Computed values

When monoclinic AsGaInP (Pm) is calculated with r²SCAN+D3(BJ), the theoretical band gap is 0.90 eV. We ran DFT-PBE on tetragonal Al<sub>2</sub>O<sub>6</sub>PbTi (I-42m) and found that its density is 6.475 g/cm³, its mean distance to the nearest neighbour is 1.986 Å, its lattice constant a is 5.309 Å, its lattice constant c is 7.372 Å and its mean distance from the Pb site to its 20 nearest neighbours is 2.906 Å. When InGa3Al2N6 (P-4m2) (-1.5% biaxial strain in the (001) plane) is calculated with DFT-PBE, the lowest optical phonon at the zone centre (negative if imaginary) is 89.30 cm⁻¹ and the mean electronic relative permittivity is 5.960. We ran DFT-PBE on rhombohedral Pb<sub>7</sub>S<sub>4</sub>Se<sub>3</sub> (R3m) and found that its volume is 28.3 Å³/atom. We ran DFT-PBEsol on monoclinic Co<sub>5</sub>Ir<sub>2</sub>Ni (C2/m) (-0.8% [100] uniaxial strain) and found that its density of states within about 0.2 eV of the Fermi level is 1.267 states/eV per atom, its spin polarisation near the Fermi level is -28.30 %, its largest spin moment on one atom is 1.752 μB, its energy relative to the unstrained cell is 0.886 meV/atom and its uniaxial stress, positive in tension is -3.069 GPa. When hexagonal molybdenum mononitride (P6<sub>3</sub>/mmc) is calculated with DFT-PBEsol, the density of states within about 0.2 eV of the Fermi level is 0.369 states/eV per atom. When trigonal C<sub>2</sub>NbSi (P3m1) is calculated with PET-MAD-S 1.6 (machine-learned potential), the elastic constant C44 is 74.96 GPa, the Poisson's ratio (Hill average) is 0.278, the longitudinal speed of sound in a polycrystal is 8.278 km/s, the transverse speed of sound in a polycrystal is 4.590 km/s and the elastic Debye temperature is 660.0 K. When CuZr (Pm-3m) (+3% biaxial strain in the (111) plane) is calculated with PET-OMat-S (machine-learned potential), the energy relative to the unstrained cell is 16.60 meV/atom and the mean in-plane stress, positive in tension is 5.037 GPa. We ran revTPSS on rhombohedral BiLiO<sub>6</sub>SnTi (R3) (+2.25% [11-20] uniaxial strain) and found that its mean electron mass is 1.64 m_e. We ran DFT-PBEsol on orthorhombic TaTiW<sub>2</sub> (Pmmm) and found that its bulk modulus is 243 GPa. We ran GFN1-xTB (tight binding) on monoclinic HfN<sub>4</sub>Ti<sub>3</sub> (C2/m) (under biaxial strain of +2.4% in the (100) plane) and found that its energy relative to the unstrained cell is 12.93 meV/atom and its mean in-plane stress, positive in tension is 7.997 GPa. We ran r²SCAN+rVV10 on cubic Fe<sub>2</sub>Th (Fd-3m) and found that its net moment is 1.24 μB/atom. We ran DFT-PBE on α-zirconium and found that its lattice constant a is 3.228 Å, its lattice constant c is 5.186 Å, its density is 6.473 g/cm³ and its mean distance to the nearest neighbour is 3.193 Å. Experimentally, it has a = 3.232, c = 5.147 Å and a density of 6.52 g/cm³ (hexagonal, single crystal, 298 K). When trigonal CaS<sub>2</sub>SeZn<sub>2</sub> (P3m1) is calculated with DFT-PBEsol, the static permittivity is 9.3. We ran DFT-PBEsol on tetragonal BST50 (P4/mmm) (-1.6% [110] uniaxial strain) and found that its lattice constant a is 3.912 Å, its lattice constant c is 7.903 Å, its density is 5.721 g/cm³, its mean distance to the nearest neighbour is 2.112 Å, its shortest distance from O to its first shell of neighbours is 1.936 Å and its longest distance from O to its first shell of neighbours is 2.015 Å. We ran PBE+U on orthorhombic F<sub>7</sub>Rb<sub>2</sub>V (Pmmn) and found that its net moment is 0.00 μB/atom. When a nanosheet of Ga<sub>6</sub>SSe<sub>5</sub> is calculated with DFT (LDA), the theoretical band gap is 1.91 eV. We ran DFT-PBEsol on a nanosheet of germanium phosphide (biaxial strain ε<sub>∥</sub> = +0.5%) and found that its electron affinity is 4.08 eV. We ran PBE+U on orthorhombic CrKO<sub>3</sub>Rb (Cmce) and found that its energy of formation is -1.99 eV/atom. When trigonal Cd<sub>2</sub>Mg<sub>2</sub>Se<sub>3</sub>Te (P3m1) is calculated with SevenNet-0 (machine-learned potential), the lowest optical phonon at the zone centre (negative if imaginary) is 29.57 cm⁻¹. We ran DFT-PBEsol on rhombohedral AlInN<sub>5</sub>Sc<sub>3</sub> (R3m) and found that its theoretical smallest direct gap is 1.574 eV. When hexagonal tin dioxide (P6<sub>2</sub>22) (external pressure of 6 GPa) is calculated with HSEsol, the theoretical band gap is 3.37 eV. Measurements on SnO2 (P42/mnm) find a band gap of 3.5 eV (n-type electrode). When trigonal Nb<sub>2</sub>O<sub>9</sub>Pb<sub>4</sub> (P-3m1) (external pressure of 2 GPa) is calculated with DFT-r2SCAN, the lattice constant a is 5.791 Å, the lattice constant c is 8.053 Å, the density is 8.226 g/cm³, the mean distance to the nearest neighbour is 2.111 Å, the shortest distance from Nb to its first shell of neighbours is 1.851 Å and the longest distance from Nb to its first shell of neighbours is 1.851 Å. We ran PBE+D3(BJ) on InSbTe3 (R3m) (on the lattice of BiSbTe3) and found that its mean distance to the nearest neighbour is 3.005 Å and its mean distance from the In site to its 6 nearest neighbours is 3.038 Å.